1. SnGe<sub>2</sub>SiO<sub>8</sub> (Cmm2, no. 35): DFT-PBEsol total energy with respect to the Cmmm-ordered phase 8.154 meV atom⁻¹